Calculated properties

Crystal, Space group, Case, Method, Remark, Result
electron-impact cracking of Ru(C2H4)(CO)3 gas to Ru(C2H4)(CO)2⁺ + CO + 2e⁻, -, -, ωB97M-V//ωB97X-D3(BJ), not checked against measurements; far from the other functionals, thermochemical threshold energy at 0 K 8.42 eV
a-InGaZnO4 obtained at a quenching rate of 270 K ps⁻¹, -, "O atom (neighbours Ga at 1.87 Å (which has 4 O), Ga at 2.09 Å (5 O), Zn at 2.15 Å (4 O), Zn at 2.29 Å (5 O), In at 2.32 Å (6 O)), quench 4, defect-free, rearranged to lower energy, 1 eV broadening, energies calibrated to expt. ZnO peak", r2SCAN with a full core hole, such values missed their lab check; a learned potential made the glass, onset of the O K-edge absorption (where the cross-section reaches 0.25 Mb) 532.44 eV; centroid of the O K-edge absorption (over 528 to 548 eV) 538.49 eV; peak energy of the O K-edge absorption (1st of 2 peaks) 534.5 eV; peak energy of the O K-edge absorption (2nd of 2 peaks) 538.3 eV
amorphous In2O3, -, "O atom (bonded to 4 In; 3.43 Å from the defect) at an O vacancy holding one H (charge +1; as H on metal; the missing O was bonded to 3 In; nearest metals In at 1.6 Å, In at 2.2 Å, In at 2.4 Å, In at 3.1 Å and In at 3.8 Å)", r2SCAN meta-GGA, "such values missed their lab check; a learned potential made the glass; includes a lasting rearrangement of the glass; the sign means little, as η is near 1", quadrupole coupling C_Q of ¹⁷O 1.85 MHz; field-gradient asymmetry η 0.93
Ti5Si3, P63/mcm, "Co on Ti's site, the lowest of the inequivalent sites", RPBE on r2SCAN geometries, not checked against measurements, solution energy (against bulk Co and bulk Ti) 0.81 eV
CaPtP, "Pmc2_1, #26", "r2SCAN-relaxed structure, a < c < b", PBEsol + Boltzmann transport with a constant mean free path, "not checked against measurements; it has a gap, or nearly one, in some functional, so may be no metal", "transverse orbital magnetoresistance Δρ/ρ (averaged over three axes, with field times mean free path at 100 T nm) 1.5 %; transverse orbital magnetoresistance Δρ/ρ (averaged over three axes, with field times mean free path at 1000 T nm) 93 %; longitudinal orbital magnetoresistance Δρ/ρ (averaged over three axes, with field times mean free path at 100 T nm) 0.079 %; longitudinal orbital magnetoresistance Δρ/ρ (averaged over three axes, with field times mean free path at 1000 T nm) 0.95 %"
amorphous SiO2 with 4.1 OH per nm², -, "reaction O-H* + MoO2Cl2 → O-MoO2Cl* + HCl at a full inhibitor layer of pinacolborane (bound by HBpin + H* → BC6H12O2* + H2; 2.8 per nm²), 1.45 nm² cell, gas at 10 Pa", transition-state theory on r2SCAN+rVV10, not checked against measurements; one patch of a glass that a learned potential made; the reference layer relaxed to a lower form; the slab has a lower form; with estimated vibrations, Arrhenius activation energy of the reaction from the adsorbed state (400 °C) 1.62 eV; log10 of the prefactor of the reaction from the adsorbed state in s⁻¹ (400 °C) 12.4; log10 of the rate constant of the reaction from the adsorbed state in s⁻¹ (400 °C) 0.3; log10 of the reverse rate constant in s⁻¹ (400 °C) 11.7; log10 of the reaction probability per collision (400 °C) -13.8
Si, -, "nearest-neighbor O_{i}–Al_{Si} pair, charge 0, spin 1/2, about Cs symmetry, nucleus: O with 1 Si at 1.61 Å and 1 Al at 1.69 Å, part of the defect, 2.86 Å from the atom with the most spin", DD-PBE0 on HSE06 geometries, "this charge is never the stable one; probably depends on the cell's size; sensitive to the k-mesh; rough, as it's sensitive to the k-mesh", isotropic ¹⁷O hyperfine coupling a -14.0 MHz; axial ¹⁷O hyperfine coupling b (A∥ = a + 2b) -2.99 MHz
CO on the Co/Si-terminated (100) surface of CoSi, -, -, rev-vdW-DF2, -, shortest bond from adsorbate C to surface Co 1.75 Å; C-O bond length within the adsorbate 1.16 Å
"lanthanum-doped HfO2, monoclinic P21/c polymorph, 6.25% cation-site substitution, 1.56% of O sites vacant as compensation", -, "in-plane lattice fixed to the polar phase's (001) plane at -1% biaxial strain, most stable orientation of this phase, one Hf30La2O63 special quasirandom structure", r2SCAN+rVV10, -, mean Bader charge of La 2.13 e; mean Bader charge of Hf 2.71 e; mean Bader charge of O -1.36 e
C49 HfSi2, -, -, r2SCAN + Boltzmann transport, this method missed its lab check, phonon-limited resistivity at 373 K (along a) 18.6 μΩ cm; phonon-limited resistivity at 373 K (along b) 47.5 μΩ cm; phonon-limited resistivity at 373 K (along c) 15.4 μΩ cm; phonon-limited resistivity at 373 K (averaged over directions) 21.5 μΩ cm
wurtzite ZnO doped with 16.7% Be on the cation sites, -, "stress-free, Zn40Be8O48 SQS supercell, one configuration, monodomain", r2SCAN+rVV10, not checked against measurements, elastic constant C11 232 GPa; elastic constant C12 133 GPa; elastic constant C13 117 GPa; elastic constant C33 246 GPa; elastic constant C44 46 GPa
Cl⁻ formation from gas-phase AuCl by electron attachment with loss of atomic Au, -, -, r2SCAN-D4//ωB97X-D3(BJ), not checked against measurements, thermochemical threshold energy at 0 K -0.52 eV
"AlN(0001), with NH2 on three in four of the top Al atoms and NH3 on the rest, carrying the product of N-H* + RuO4 → N-RuO3(OH)*", -, "reaction RuO3(OH)* + H2 → (RuO3(OH)·H2)* (with its H-H bond parted), A = 1.00 nm², P = 10 Pa", transition-state theory on rev-vdW-DF2//r2SCAN+rVV10, not checked against measurements; a higher saddle may lie on the way; a structure isn't fully relaxed; the polar slab has an unscreened field; the reference surface relaxed to a lower form; the surface rearranged as it relaxed, "log10 of the net rate per site in s⁻¹, ignoring competing reactions (150 °C) -3.8; log10 of the net rate per site in s⁻¹, ignoring competing reactions (250 °C) -2.6; log10 of the net rate per site in s⁻¹, ignoring competing reactions (350 °C) -1.8; log10 of the net rate per site in s⁻¹, ignoring competing reactions (450 °C) -1.2"
"intermediate in the aqueous cleavage of the Zn-O bond of Zn(OH)(H2O)2-OGa(OH)2(H2O) (a cluster model of an oxide of In, Ga, Zn or Sn, such as IGZO or ITO) by H2O2 (keeping its O-O bond)", -, "3 further explicit waters, etchant at 1 mol/L, a path on which the metal first binds the new group; at this point: with the bond whole and a new group other than water on the metal", B3LYP-D4/C-PCM, -, Zn-O distance (bond to the leaving group) 2.014 Å
the reaction Zn(C2H5)(hfac)* → Zn(C2H5)* + hfac* on Rh(111), -, hfac: hexafluoroacetylacetonate, harmonic transition-state theory on RPBE//rev-vdW-DF2, -, "log10 of the backward rate constant in s⁻¹ (300 °C, per site at unit coverages) 10.2; log10 of the reaction probability per collision from the gas (300 °C) -8.0"
"β-Si3N4(0001) (6.0 OH/nm², 6.0 NH/nm²)", -, "ordered monolayer of the silanetriol C12H12O3Si (O-H* + R-Si(OH)3 → O-Si(OH)2R* + H2O, R = biphenyl-4-yl)", BEEF-vdW on rev-vdW-DF2 geometries, "not checked against measurements; the silanes aren't cross-linked; a small difference, which magnifies errors", "reaction energy per added molecule (on going from 2.00 to 4.00 per nm², negative if favourable) 0.2 eV"